First-principles data

| crystal | space group | case | theory | remark | result |
|---|---|---|---|---|---|
| Ga2O3 (amorphous) | - | Ga atom (bonded to 4 O; 3.69 Å from the defect) at interstitial H (charge +1; as a hydroxyl; nearest metals Ga at 2.5 Å, Ga at 2.5 Å, Ga at 2.8 Å, Ga at 2.9 Å and Ga at 3.2 Å) | r2SCAN | not checked against measurements; a learned potential made the glass; includes a lasting rearrangement of the glass; without the cell's charged background, about 0.2 eV higher per unit of positive charge; with the core hole its sign may differ | initial-state Ga 1s core-level binding energy shift relative to the Ga average in the defect-free film 0.27 eV; initial-state ΔBE(Ga 1s) vs. the same atom without the defect 0.02 eV |
| Ti(CH3)Cl3* → TiCl3* + CH3* on Al-terminated Al3Ti(110) with 5.7 C2H5 nm⁻² preadsorbed | - | slab cell with a surface area of 1.4 nm² | RPBE//rev-vdW-DF2 | the program warned about an electronic state; the layer rearranges into a higher form than its reference, and a lower one may exist; a lower path may have been missed; only an estimate, as no saddle converged | transition-state energy referenced to the vapour-phase reactant 3.18 eV |
| α-quartz SiO2 | P3_221 | As_Si-Sn_Si complex, charge 0, spin 1/2, about C1 symmetry, nucleus: Si with 4 O at 1.60 to 1.63 Å, 3.18 Å from the atom with the most spin | DD-PBE0 on HSE06 geometries | this charge is never the stable one | Voronoi spin population of the atom 0.007 electrons |
| alpha-quartz GeO2 | P3121 | S on O's site, net spin 1 μB at charge +1 and 0 μB at charge 0 | r2SCAN | the same atoms are lower as another defect; such values missed their lab check | relaxation energy in charge state +1, from the equilibrium geometry of charge state 0 0.78 eV; S (q = +1, from the q = 0 geometry) 21; effective vibrational energy ħΩ of the charge +1 state along the +1/0 configuration coordinate 28 meV; relaxation energy in charge state 0, from the equilibrium geometry of charge state +1 0.91 eV; S (q = 0, from the q = +1 geometry) 23; effective vibrational energy ħΩ of the charge 0 state along the +1/0 configuration coordinate 32 meV |
| OH/H2O-terminated AlN(0001) (3:1, one adsorbate on each top Al atom) | - | surface O atom (bonded to 2 H and Al; donating 2 H bonds to O; level with the adsorbate-free surface's top heavy atom; O-Al 1.79 Å) beside reacted acetic acid (split into C2H3O2 (on Al) and H (on O)), adsorbed at a surface density of 1.00 × 10¹⁴ per cm² | r2SCAN+rVV10 | the slab has an unscreened polarization field; the surface is metastable, as it has a lower form; other products may be lower | minimum O–H bond length 1.00 Å; longest O-H bond distance 1.14 Å; shortest H···acceptor distance for H-bonds donated to O 1.27 Å |
| diamond (C) | - | Ge_C-Mg_C complex, charge 0, atom: Ge with 6 C at 1.86 to 2.33 Å and 1 Mg at 2.22 Å, part of the defect | r2SCAN ΔSCF | such values missed their lab check; one k-point can split like atoms by about 0.3 eV | Ge 2p BE shift referenced to the germanium-on-carbon defect with charge 0 -0.14 eV; Ge 2p initial-state CLS vs. Ge_C (q = 0) -0.11 eV; core-hole screening contribution to the Ge 2p binding-energy shift with respect to substitutional Ge_C with charge 0 -0.03 eV |
| HfO2 | Pca21 | N on O's site next to Zr on Hf's site, charge +3, at a 3-fold site of O, C1 symmetry, local vibrational mode: the highest of 2, mainly a stretch of O-N | HSE06 at r2SCAN's lattice | its lab check passed, but had no case like this | harm. freq. 1002 cm⁻¹ |
| amorphous ternary oxide containing gallium and zinc in a mole ratio of 1 to 1 | - | O atom (neighbours Ga at 1.93 Å (which has 4 O), Zn at 1.94 Å (4 O), Ga at 2.00 Å (3 O), Zn at 2.07 Å (4 O); 1.7 Å from the defect) at an O vacancy (charge 0; the missing O was bonded to 2 Ga and 1 Zn; nearest metals Ga at 1.4 Å, Zn at 1.8 Å, Ga at 2.0 Å, Zn at 3.1 Å and Zn at 3.2 Å) | r2SCAN with half a core hole | such values missed their lab check; a learned potential made the glass | O K-edge absorption onset shift relative to the same atom without the defect 0.23 eV; defect-induced shift of the same atom's O K-edge absorption centroid 0.36 eV |
| HfZrO4 | P2_1 | Ce_Hf center, chemically ordered alloy | HSE06 | this charge state isn't settled | r_min(Ce–O), charge state q = -3 2.24 Å; Ce dopant offset from the lattice site at q = -3 0.25 Å |
| InAl3P4 | P-43m | Co_i center, chemically ordered alloy | r2SCAN | - | QTAIM charge of the Co atom with the defect in the +2 charge state 0.53 e; QTAIM charge of the Co atom with the defect in the +1 charge state 0.34 e; QTAIM charge of the Co atom with the defect in the 0 charge state -0.08 e; QTAIM charge of the Co atom with the defect in the -1 charge state -0.30 e |
| amorphous Ga-Zn oxide (Ga:Zn = 2:1) | - | Ga atom (bonded to 5 O; to 4 O without the defect; 2.60 Å from the defect) at interstitial H (charge +1; as a hydroxyl; nearest metals Ga at 2.3 Å, Ga at 2.6 Å, Ga at 2.7 Å, Ga at 3.1 Å and Ga at 3.3 Å) | r2SCAN | such values missed their lab check; a learned potential made the glass; includes a lasting rearrangement of the glass | C_Q (e²qQ/h) of ⁷¹Ga -23.7 MHz; quadrupolar asymmetry 0.52 |
| pristine p(2×2)-reconstructed Si(100) with buckled dimers | - | C atom (in C12H29N3Ta; bonded to 2 H, N and C; one of 4 alike) of reacted Ta(NtBu)(NEt2)3 (split into C12H29N3Ta (on Si) and C4H10N (on Si)), adsorbed at a surface density of 0.42 × 10¹⁴ per cm² | PBEsol ΔSCF on r2SCAN+rVV10 geometries | its lab check passed, but had no case like this; other products may be lower | binding energy E_b of the carbon 1s level with respect to the vacuum level of the surface without adsorbates (calibrated to one measured line) 291.35 eV |
| amorphous InGaZnO4 surface with 6.9 OH groups per nm² | - | band of the Ga-O stretch of OH bonded to Ga (mixed with the Sn-O stretch of O bonded to Ga, In and Sn; Ga-O stretch of O bonded to Ga, In and Sn; 2 modes per cell) at the reacting site after the step O-SnMe3* + H2O → O-SnMe2(OH)* + CH4 (earlier: SnMe4 binds at O-H and loses Me as CH4), 1.2 nm² per periodic cell | r2SCAN+rVV10 | one small patch, and a learned potential made the glass; the product may have lower forms | avg. bond length (stretching bonds) 1.806 Å; longitudinal interatomic force constant (Cartesian IFC) of the bond 17.8 eV/Å²; proportion of the band due to the named motion 49 % |
| Fe ad-cluster of 4 atoms on Rh(111) | - | most stable horizontal arrangement | PBEsol | - | shortest Fe-Fe distance in the cluster 2.40 Å; d_min(Rh_surf) 2.40 Å; net Bader charge of the cluster 1.23 e; sum of the Hirshfeld spin moments of the cluster atoms 12.4 Bohr magnetons; E_adh, frozen free-cluster reference (positive = bound) 11.46 eV |
| α-Al2O3 | R-3c | Zn on Al's site next to Zr on Al's site, charge +1, spin 1/2, about C1 symmetry, nucleus: O with 3 Al at 1.86 to 2.02 Å, with the most spin | HSE06 | - | ¹⁷O principal hyperfine coupling constant (smallest in magnitude) 59.8 MHz; ¹⁷O principal hyperfine coupling constant (middle by magnitude) 60.0 MHz; oxygen-17 hyperfine interaction tensor eigenvalue farthest from zero -262 MHz; core contribution to the ¹⁷O Fermi contact term 90.5 MHz |
| gaseous LaCl2(NHtBu) | - | name: (tert-butylamido)dichlorolanthanum | CCSD(T)//ωB97X-D3(BJ) | not checked against measurements | first vertical ionization energy 8.69 eV; adiabatic IP (cation undergoes rearrangement) 7.89 eV; vertical electron affinity (VEA) 0.92 eV; adiabatic electron affinity EA_ad 1.04 eV; vertical electron detachment energy of the anion 1.13 eV |
| gaseous Rh(MeCp)(C4H6) | - | name: (butadiene)(methylcyclopentadienyl)rhodium | binary-encounter-Bethe (BEB) theory on G0W0 levels//ωB97X-D3(BJ) | not checked against measurements | peak total electron-impact ionisation cross-section 33.7 Å²; electron energy at the ionization cross section maximum 71 eV |
| HI adsorbed on the Ru(0001) surface with 1.9 preadsorbed Cp ligands per nm² | - | slab cell with a surface area of 1.59 nm² | RPBE//rev-vdW-DF2 | the same calculation in rev-vdW-DF2 missed its lab check on clean surfaces | E_ads (negative if bound) 0.08 eV |
| hydroxylated bixbyite Y2O3(111) with 3.1 bridging OH/nm² | - | reaction O-H* + ZnEt2 → O-ZnEt* + C2H6 (first ligand exchange), in-plane supercell area 1.94 nm² | HSE06-D3(BJ)//r2SCAN+rVV10 | r2SCAN+rVV10 missed its lab check on barriers | E_a (relative to the adsorbed state) 1.20 eV; apparent barrier referenced to separated reactants -0.38 eV; reverse barrier from the adsorbed products 1.11 eV; overall activation energy, largest rise from any state to a later one, with desorption included 1.20 eV |
| near-interfacial O_i defect in an a-HfO2/a-InGa3Zn2O8 stack | - | a-HfO2 side, 3.4 Å from interface 2, nearest neighbors 2 Hf and 1 O (q = +2), 3 Hf (q = -2) | HSE06 | one site in one model; shallow levels aren't counted; includes a wider rearrangement of the stack; the defect moves or rebonds away from this site; its depth differs with its charge | stable charge state at the a-InGa3Zn2O8 VBM 2 e; stable defect charge for the Fermi level at the bottom of the conduction band of amorphous InGa3Zn2O8 -2 e |
| amorphous In-Zn oxide (In:Zn = 2:1) | - | O atom (of a hydroxyl; neighbours Zn at 1.96 Å (which has 4 O), In at 2.30 Å (6 O), In at 2.30 Å (5 O); H at 0.975 Å; 0.98 Å from the defect) at interstitial H (charge +1; as a hydroxyl; nearest metals In at 2.6 Å, Zn at 2.6 Å, In at 2.7 Å, In at 2.7 Å and In at 3.0 Å) | LAK on r2SCAN geometries | such values missed their lab check; a learned potential made the glass; includes a lasting rearrangement of the glass | NQCC C_Q for ¹⁷O -5.99 MHz; quadrupolar asymmetry 0.20 |
| β-Si3N4(0001) functionalized with NH2 at 6.0/nm² and NH at 6.0/nm² | - | band of the N-H stretch of hydrogen-bonded NH2 bonded to Hf and Si (the lower in wavenumber of 2 such; one mode per cell) at the reacting site before the step N-HfCl2(NH2)* + NH3 → N-HfCl(NH2)2* + HCl (earlier: HfCl4 binds at N-H and loses Cl as HCl, then NH3 replaces the grafted group's Cl with NH2, releasing HCl), 1.5 nm² per periodic cell | rev-vdW-DF2 | - | avg. bond length (stretching bonds) 1.045 Å |
| pristine NiSi(010) in the Pnma setting with b as the smallest lattice parameter | - | I atom (bonded to Hf, and to Si of the surface) of intact adsorbed HfI4, adsorbed at a surface density of 0.89 × 10¹⁴ per cm² | r2SCAN ΔSCF on r2SCAN+rVV10 geometries | not checked against measurements; the thin slab distorts; the surface is metastable, as it has a lower form; partly dissociated, with a bond stretched by over 18%; at best metastable, as a reacted form is lower | ΔBE(I 3d5/2) vs. I bonded to Hf in HfI4(g) (adsorbate-free surface work function Φ added) -2.12 eV; I 3d5/2 BE shift, initial-state part (adsorbate-free surface WF added, reference: I bonded to Hf in gas-phase HfI4) 0.28 eV; I 3d5/2 BE shift due to final-state effects, referenced to I bound to Hf in HfI4 vapor (WF of the adsorbate-free surface added to the BE) -2.40 eV |
| clean (110) surface of molybdenum | - | band of the Ta-Cl stretch of Cl bonded to Mo and Ta (mixed with the symmetric Mo-Cl stretch of Cl bonded to three Mo; one mode per cell) at the reacting site after the step TaCl5 → TaCl4* + Cl*, 1.1 nm² per periodic cell | r2SCAN+rVV10 | not checked against measurements; the product may have lower forms | IR intensity per cell from the dynamic dipole normal to the surface 2.2 km/mol |